Computed values

BaCuScS3 (Cmcm, orthorhombic) | r2SCAN meta-GGA | density 4.43 g/cm³ | energy above competing phases -75 meV/atom | cohesive energy 5.03 eV/atom
La3Zn3Si2 (Cmcm, orthorhombic) | r2SCAN meta-GGA | density 5.78 g/cm³ | energy above competing phases 41 meV/atom | cohesive energy 3.79 eV/atom | states at Fermi level 0.52 per eV per atom
Cr3Si-type Mo3Al | r2SCAN meta-GGA | density 8.64 g/cm³ | energy above competing phases -128 meV/atom | cohesive energy 5.38 eV/atom | states at Fermi level 0.43 per eV per atom; vs experiment: density = 8.619 g/cm³ (X-ray)
LaPtAl4 (Cmcm) | r²SCAN+rVV10 | density 6.30 g/cm³ | energy above competing phases 34 meV/atom | cohesive energy 5.00 eV/atom | states at Fermi level 0.33 per eV per atom
GaSi28C3 (I-43m, cubic) | B3LYP | density 2.51 g/cm³ | energy above competing phases 218 meV/atom
Li2MnSnO4 (I-4m2) | r2SCAN meta-GGA | density 5.05 g/cm³ | energy above competing phases 58 meV/atom | cohesive energy 4.60 eV/atom
Bi4O4Te3 (Amm2) | r2SCAN meta-GGA | density 8.72 g/cm³ | energy above competing phases 128 meV/atom | cohesive energy 3.23 eV/atom | states at Fermi level 0.08 per eV per atom
Nd3GaC3 (Pmma, orthorhombic) | r²SCAN+D4 | density 6.42 g/cm³ | energy above competing phases 8 meV/atom | states at Fermi level 0.37 per eV per atom
Ag8In7RhTe8Se8 (C2, monoclinic) | r²SCAN+rVV10 | density 6.06 g/cm³ | energy above competing phases 79 meV/atom | cohesive energy 3.19 eV/atom
NaIn (Fd-3m) | r2SCAN meta-GGA | density 4.66 g/cm³ | energy above competing phases -6 meV/atom | cohesive energy 1.99 eV/atom | states at Fermi level 0.14 per eV per atom; vs experiment: density = 4.7 g/cm³ (B32)
ScNi4Zn (F-43m, cubic) | r²SCAN+rVV10 | density 7.74 g/cm³ | energy above competing phases -31 meV/atom | cohesive energy 4.64 eV/atom | states at Fermi level 0.59 per eV per atom
LuAg2 (I4/mmm, tetragonal) | DFT (PBEsol) | density 11.09 g/cm³ | energy above competing phases -53 meV/atom | states at Fermi level 0.33 per eV per atom
Tb3Se2 (R-3m, rhombohedral) | r²SCAN+rVV10 | density 7.99 g/cm³ | energy above competing phases 9 meV/atom | states at Fermi level 0.46 per eV per atom
Au2GaTe3 (Cc, monoclinic) | r2SCAN meta-GGA | density 7.81 g/cm³ | energy above competing phases 54 meV/atom | cohesive energy 2.93 eV/atom | states at Fermi level 0.39 per eV per atom
HfTaVN (P4/nmm, tetragonal) | r2SCAN meta-GGA | density 12.64 g/cm³ | energy above competing phases 124 meV/atom | cohesive energy 6.85 eV/atom | states at Fermi level 0.68 per eV per atom
ZnAlAsSe (R3m, rhombohedral) | r²SCAN+rVV10 | density 4.53 g/cm³ | energy above competing phases 1 meV/atom | cohesive energy 3.51 eV/atom